Formula  Case  Method  Remark  Result
short-circuited W(110)/HfO2(001)/W(110) capacitor with a polar Pca2_1 film  8 cation planes thick, bcc W strained to fit the film, abrupt single-domain model, polarization counted from cubic fluorite, with 1/2 O removed for each outermost cation at its top interface, polarized away from the top interface  LDA on r2SCAN+rVV10 geometries  the same calculation in HSE06 missed its lab check  electron Schottky barrier height with polarization pointing away from the interface 1.49 eV; φBn at the interface where P points from the film into the electrode 2.00 eV; hole Schottky barrier height with polarization pointing away from the interface 2.83 eV; p-type SBH (polarization into the interface) 2.33 eV
alpha-quartz SiO2  P–Hf defect pair (P_{Si}–Hf_{Si}), charge 0, spin 1/2, about C1 symmetry, nucleus: O with 1 P at 1.60 Å and 1 Si at 1.64 Å, 1.6 Å from the atom with the most spin  HSE06  this charge is never the stable one  ¹⁷O hyperfine coupling (Axx + Ayy + Azz)/3 -43.2 MHz; A_dip(¹⁷O) (A∥ = A_iso + 2A_dip) -5.63 MHz; ¹⁷O NQCC -7.44 MHz; EFG asymmetry parameter η 0.13; net unpaired spin inside the atomic Voronoi polyhedron 0.036 electrons; s-orbital spin population in the atom's PAW sphere 0.005 electrons
gas-phase oxidative addition Rh(hfac)(CO)2 + H2O → RhH(hfac)(OH)(CO)2  hfac: hexafluoroacetylacetonate  ωB97X-D3(BJ)  -  Hirshfeld atomic charge q(Rh) in the product 0.45 e
FSG (SiOF) with 7 at.% F (modeled as Si36F8O68)  reaction Si-O + H2S → Si-SH + H-O of one molecule with one Si-O bond, at a typical Si–O–Si linkage of 168°, breaking bond 1.61 Å, target Si bonded to 4 O, leaving O to 2 Si  PBE0-D3(BJ) on r2SCAN+rVV10 geometries  barely checked against measurements; the glass is a bond-switching model; probably about 0.2 eV too low, to judge by coupled cluster on molecules  saddle-point energy (isolated molecule + pristine glass taken as zero) 2.08 eV; activation barrier ΔE‡ referenced to the molecule's most stable precursor state at the bond 1.88 eV